Q: What does DD-PBE0 on HSE06 geometries give for Os on Ga's site in zinc-blende GaP (space group F-43m) (charge 0, spin 1/2, about C3v symmetry, nucleus: P with 1 Os at 2.27 Å and 3 Ga at 2.37 to 2.40 Å, 2.27 Å from the atom with the most spin, mean of 3 alike) (remark: the isotropic part lacks core polarization)?
A: The ³¹P isotropic hyperfine interaction a_iso is -16.6 MHz and the axial hyperfine parameter b of phosphorus-31 (with A∥ = a + 2b) is 5.74 MHz.

Task: estimate the HSE06 result for W(Hf)-Y(Zr) in HZO (space group Pc, #7) (polar orthorhombic phase, Hf and Zr in alternate (001) planes, charge -1, spin 1, about C1 symmetry, nucleus: O with 1 W at 2.08 Å, 2 Zr at 2.14 to 2.25 Å and 1 Hf at 2.26 Å, 2.08 Å from the atom with the most spin).
Answer: isotropic hyperfine interaction with the oxygen-17 nucleus 0.68 MHz, anisotropic ¹⁷O hyperfine coupling constant b (A∥ = a + 2b) 2.66 MHz, ¹⁷O nuclear quadrupole coupling e²Qq/h -2.59 MHz, electric field gradient asymmetry parameter 0.41, N↑ − N↓ in the atom's Voronoi cell 0.062 electrons and l = 1 component of the spin population in the atom's PAW sphere 0.016 electrons

Task: estimate the r²SCAN result for ordered Ti-for-Ge substitution (1 per 16 Ge sites) in germanium (space group Fd-3m, #227) (neutral Ge15Ti cell of symmetry F-43m, in shear on (111) along [11-2], other stresses relaxed).
Answer: elastic strain energy per atom at a shear strain of 1.4% 0.5 meV/atom, elastic strain energy per atom at a shear strain of 3.5% 3.0 meV/atom, elastic strain energy per atom at a shear strain of 7% 11.8 meV/atom, elastic strain energy per atom at a shear strain of 10.5% 25.8 meV/atom, elastic strain energy per atom at a shear strain of 14% 44.2 meV/atom and elastic strain energy per atom at a shear strain of 17.5% 66.3 meV/atom

Task: estimate the PBEsol on HSE06 geometries result for N(O)-Sn(Hf) in monoclinic hafnium oxide (space group P21/c, #14) (charge +2, spin 1/2, on the O site with 3 Hf at a mean 2.08 Å, about C1 symmetry, nucleus: Hf with 7 O at 2.05 to 2.26 Å, 3.06 Å from the atom with the most spin).
Answer: N↑ − N↓ in the atom's Voronoi cell 0.007 electrons

Q: What does G0W0@ωB97X-D3(BJ)//ωB97X-D3(BJ) give for gaseous ScH(tBu)2 (name: bis(tert-butyl)hydridoscandium) (remark: not checked against measurements)?
A: The binding energy of occupied level 7, counted from the highest, with levels of like energy grouped is 13.9 eV, the binding energy of occupied level 8, counted from the highest, with levels of like energy grouped is 14.0 eV, the binding energy of occupied level 9, counted from the highest, with levels of like energy grouped is 14.8 eV, the binding energy of occupied level 10, counted from the highest, with levels of like energy grouped is 15.2 eV, the binding energy of occupied level 11, counted from the highest, with levels of like energy grouped is 15.5 eV and the binding energy of occupied level 12, counted from the highest, with levels of like energy grouped is 17.8 eV.

Q: What does r²SCAN ΔSCF on r²SCAN+rVV10 geometries give for a C atom (in C2H6Si; bonded to 3 H and Si; one of 2 alike) of the adsorbed product of the step SiMe3* → SiMe2* + Me* (earlier: SiMe3(NMe2) dissociates at its bond to NMe2) on clean Pt(111) (coverage 0.94 per nm²) (remark: its lab check passed, but had no case like this; the program warned about the relaxation's electronic state; the product may have lower forms)?
A: The C 1s binding energy (referenced to the Fermi level, calibrated to one measured line) is 283.46 eV.

Q: What does rev-vdW-DF2 give for Ni(CH3C(CH2)CH3)Cl adsorbed on Al-terminated Ni2Al3(10-11) (remark: this method missed its lab check; some starts fell apart, so it may be short-lived)?
A: The formation energy (reference phases: Ni(s), CH4(g), HCl(g), H2(g)) is -0.06 eV.

Task: estimate the rev-vdW-DF2 result for CH2CH2I adsorbed on Ru(0001) precovered with 2.9 tmm per nm² (1.02 nm² cell, tmm: trimethylenemethane) (remark: an adsorbed state may be short-lived).
Answer: nearest surface Ru distance from adsorbate C 2.22 angstrom, nearest surface Ru distance from adsorbate H 1.93 angstrom, r_max(C–H), adsorbate-internal bonds 1.16 angstrom, d(C–C) in the adsorbate 1.49 angstrom and C–I bond length in the adsorbate 2.28 angstrom

Q: What does HISS + transition-state theory with r²SCAN prefactors give for oxygen vacancy in amorphous mixed Ga–Zn oxide, metal ratio Ga:Zn = 1:2 (mean over sites) (remark: a learned potential made the glass; not checked against measurements)?
A: The log10(rate/s⁻¹) at T = 100 °C, vacancy migration by the lowest-barrier single hop, charge +2 is 1.8 and the log10(rate/s⁻¹) at T = 250 °C, vacancy migration by the lowest-barrier single hop, charge +2 is 5.0.

Q: What does r²SCAN give for Br diffusing interstitially in AlOs (space group Pm-3m, #221) (remark: not checked against measurements; the small cell strains the interstitial, raising its energy; the small cell strains the saddle, raising its energy)?
A: The activation barrier for 3D migration neglecting zero-point vibrational energy is 1.02 eV and the E_m (3D diffusion, with ZPE) is 1.01 eV.

Task: estimate the RPBE at r²SCAN's lattice result for Cl(C)-Si(C) in 4H-silicon carbide (space group P63mc, #186) (4H polytype, charge +2, Cs symmetry).
Answer: average distance between the defect Si atom and 4 neighboring Si atoms 2.145 angstrom

Q: What does r²SCAN+rVV10 give for single Zr atom on S-deficient freestanding monolayer 1T-TiS2, with a closest pair of S atoms removed from the top and bottom surfaces (remark: this method missed its lab check; the empty opening is metastable; at its deepest site the atom has taken the place of one Ti, which it pushed off; a lower state that displaces an atom of the sheet isn't counted)?
A: The binding strength at the deepest site, measured from the isolated atom (positive if bound) is 6.90 eV, the ΔE at the most stable site vs. bulk Zr is -0.94 eV and the lowest-energy-site energy with respect to an adatom on the pristine monolayer is -0.52 eV.

Q: What does r²SCAN+rVV10 give for one Al adatom at the triangular-microfaceted B step of the Re(0001) surface?
A: The ΔE(terrace → step foot) is -0.666 eV.

Task: estimate the r²SCAN on HSE06 geometries result for a Co(Si) center in zinc blende GeSi (an ordered alloy, charge -1, spin 1, about Cs symmetry, nucleus: Si with 4 Ge at 2.41 to 2.42 Å, 3.9 Å from the atom with the most spin, mean of 2 alike).
Answer: N↑ − N↓ in the atom's Voronoi cell -0.005 electrons

Task: estimate the GGA-PBEsol result for the band of the C-O stretch of CO bonded to Ru (the lower in wavenumber of 2 such; one mode per cell) at the reacting site after the step Ru(chd)(CO)3 → Ru(chd)(CO)2* + CO (chd = 1,3-cyclohexadiene) on hydroxylated (101) face of α-cristobalite SiO2 with 4.9 OH nm⁻² present as single silanols (1.6 nm² cell) (remark: the product may have lower forms).
Answer: average interatomic distance in the bonds that stretch 1.175 angstrom

Q: What does LDA give for a 4-layer stack of WSi2N4 in AbBcBbA CaAbAaC AbBcBbA BcCaCcB stacking (sites lettered from the bottom, anions in capitals) (remark: not checked against measurements)?
A: The ΔV (electrostatic potential averaged over atomic sites, layer 2 − layer 1, counted from the bottom) is -132.5 mV, the ΔV (electrostatic potential averaged over atomic sites, layer 3 − layer 2, counted from the bottom) is 137.1 mV and the ΔV (electrostatic potential averaged over atomic sites, layer 4 − layer 3, counted from the bottom) is 135.9 mV.

Task: estimate the r²SCAN result for a Si vacancy near the interface of Si3N4 on Si(111) (3.7 Å into the Si from interface 1, at a site bonded to 4 Si) (remark: one site in one model; the defect moves or rebonds away from this site; the same calculation in HSE06 missed its lab check).
Answer: U_eff (q = +1) -0.73 eV, U_eff (q = 0) 1.55 eV and U_eff (q = -1) 0.51 eV

Q: What does r²SCAN give for monoclinic HfO2 (P21/c) alloyed with Sc and Mo at 6.25% and 3.12% of the metal sites, respectively (stress-free, one quasi-random Hf29Sc2MoO64 cell)?
A: The mean static k value at fixed strain is 18.4, the lowest principal low-frequency permittivity at constant strain, electronic plus ionic is 14.9, the intermediate principal static dielectric constant at constant strain is 19.1 and the largest principal static dielectric constant at fixed strain is 21.3.

Task: estimate the HSE06 on r²SCAN+rVV10 geometries result for Tb-doped tetragonal (P42/nmc) ZrO2 with Tb on 18.8% of cation sites and compensating vacancies on 4.69% of O sites (stress-free, one quasi-random Zr26Tb6O61 cell) (remark: not checked against measurements; nearer to cubic than to tetragonal; 4f levels left out).
Answer: theoretical VBM–CBM gap (counting any defect levels) 5.40 eV

Task: estimate the rev-vdW-DF2 result for MoF5/Mo3Si(110) (Si-terminated, Si precoverage 17.7 nm⁻²) (1.35 nm² cell) (remark: the surface itself rearranges; the search may have missed a lower arrangement of the layer).
Answer: nearest surface Si distance from adsorbate Mo 2.44 angstrom, nearest surface Si distance from adsorbate F 1.74 angstrom and r_max(Mo–F), adsorbate-internal bonds 2.29 angstrom

Q: What does LAK on r²SCAN geometries give for an O atom (bonded to 1 In, 1 Ga and 1 Zn; to 1 In, 1 Ga and 2 Zn without the defect; 3.32 Å from the defect) at an O vacancy (charge +2; the missing O was bonded to 3 In; nearest metals In at 2.3 Å, In at 2.5 Å, In at 2.8 Å, In at 3.0 Å and In at 3.1 Å) in In-Ga-Zn oxide (amorphous, 4:1:1 metal atomic ratio) (remark: such values missed their lab check; a learned potential made the glass)?
A: The ¹⁷O QCC (C_Q) is 3.16 MHz.

Task: estimate the ωB97X-D3(BJ) result for gaseous V(vinyl)4 (name: tetravinylvanadium).
Answer: vibrational zero-point energy 4.508 eV

Q: What does PBEsol ΔSCF on r²SCAN+rVV10 geometries give for an F atom (bonded to C; one of 6 alike) of intact adsorbed octafluorocyclobutane on bare (-111) surface of monoclinic ZrO2 (coverage 0.75 per nm²) (remark: its lab check passed, but had no case like this)?
A: The F 1s binding energy (referenced to the vacuum level of the adsorbate-free surface, calibrated to one measured line) is 694.28 eV.

Q: What does PBE0-D3(BJ) on r²SCAN+rVV10 geometries give for the reaction C-C + HBr → C-Br + H-C of one molecule with one C-C bond in hydrogenated amorphous carbon with 36 atomic percent hydrogen (simulated as C96H54) (mean over 2 typical bonds) (remark: barely checked against measurements; the glass is a bond-switching model; probably about 0.2 eV too low, to judge by coupled cluster on molecules; many such bonds gave no path; at some sites the product is barely a minimum)?
A: The ΔE‡ (relative to the separated gas molecule and glass) is 3.36 eV and the activation energy E_a from the lowest-energy pre-reaction state at the bond is 2.38 eV.

Q: What does HSE06 give for C on O's site with added H near the interface of amorphous HfO2 on amorphous InGaZn4O7 (0.2 Å into the amorphous HfO2 from interface 1) (remark: one site in one model; one charge is only metastable; the passivant doesn't stay bonded at the defect; includes a wider rearrangement of the stack; this method missed its lab check)?
A: The trap energy E_T − E_V for the +5/+4 transition, with respect to the a-InGaZn4O7 valence band is 3.88 eV.

Task: estimate the DD-PBE0 result for interstitial O in amorphous In-Ga-Zn oxide (In:Ga:Zn = 3:2:1) (remark: a learned potential made the glass; not checked against measurements; it may sooner change its charge at some sites; a lower hop is often missed).
Answer: standard deviation over sites of the lowest single-hop barrier (charge -2, the spare oxide ion moves on) 0.22 eV

Task: estimate the GGA-PBEsol result for diffusion of the interstitial N along the coincidence interface of tetragonal WSi2(110) with Ti-terminated TiN(111) (matched at 4:9 surface cells, rotated by 0.2°, TiN strained by 1.2% and 0.4%) (remark: the same calculation in r2SCAN missed its lab check; an idealized interface).
Answer: diffusion barrier along [-111] 2.05 eV, activation energy for in-plane migration normal to [-111] 2.05 eV, minimum migration barrier over directions, relative to the bulk value 1.20 eV and migration barrier in the easiest direction minus the bulk's, plus the segregation energy -2.36 eV

Task: estimate the HSE06 on r²SCAN+rVV10 geometries result for Ce substituting for Zr at the 180° domain wall on (010) in ferroelectric orthorhombic (Pca2_1) ZrO2 (with the tetragonal pattern reversed and the polar layers in register, which is locally Pbca, charge 0, defect at (0, 0, 0) of the non-polar parent's cell, one defect per 54 Å² of wall, wall moving with oxygen crossing the cation plane) (remark: not checked against measurements).
Answer: ΔE‡ of the domain-wall step through the defect, easier direction 0.847 eV, activation energy of the single wall step that crosses the defect, taken in the harder direction 0.883 eV, ΔE_barrier for the DW to pass the defect, overall, easier direction 0.870 eV, overall migration barrier of the domain wall past the defect in the harder direction 0.883 eV and domain-wall motion barrier without the defect, for the same wall area 0.768 eV

Q: What does r²SCAN on r²SCAN+rVV10 geometries give for a C atom (in C5H5Ru; bonded to H, 2 C and Ru; one of 5 alike) of the adsorbed product of the step O-H* + RuCp2 → O-Ru(C5H5)* + CpH on hydroxyl-terminated α-Al2O3(0001) at a bridging OH coverage of 15.3 nm⁻² (coverage 0.73 per nm²) (remark: the product may have lower forms)?
A: The CLS_max − CLS_min for C 1s over like atoms (initial state) is 0.25 eV.

Task: estimate the RPBE//r²SCAN+rVV10 result for the etch step ClF3(g) → ClF (near the surface, with no covalent bond to it) + F (held as an anion, near the surface but with no covalent bond to it) + F (on the site's own Si), with the surface's Si-Si parted (the first reaction of ClF3 near the Si-Si dimer bond of (*Si)2(*SiCl)SiCl) on Si(100)-(2×1):Cl with one Cl per dimer atom (1.18 nm² cell) (remark: r2SCAN+rVV10 missed its lab check on barriers; a spin crossing wasn't calculated; another bond may react more easily; the path was followed in a higher electronic state).
Answer: activation barrier relative to the adsorbed reactants 0.24 eV, transition-state energy relative to the separated reactants 0.77 eV, ΔE‡_rev 0.76 eV and overall energy barrier (largest rise from any state to a later one) 0.77 eV

Q: What does GGA-PBEsol give for a (10-10) slab of cobalt (space group P63/mmc, #194) (unreconstructed, terrace ending in a close pair of planes) (remark: not checked against measurements)?
A: The work function Φ is 4.84 eV.
When Co (phase not stated) is measured, the work function is 5 eV (typical literature value).

Task: estimate the r²SCAN+rVV10 result for a surface Ta atom (bonded to 10 Ta, and to 2 Cl of the adsorbate; level with the adsorbate-free surface's top heavy atom) beside reacted WCl5 (split into ClW (on Ta) and 4 × Cl (on Ta)) on bare Ta(110) (coverage 0.81 per nm²) (remark: other products may be lower).
Answer: min. Ta-Ta bond distance 2.75 angstrom, longest Ta-Ta bond distance 3.33 angstrom, d_min(Ta_surf–Cl_ads) 2.52 angstrom and max. Ta-Cl bond length (substrate-adsorbate) 2.89 angstrom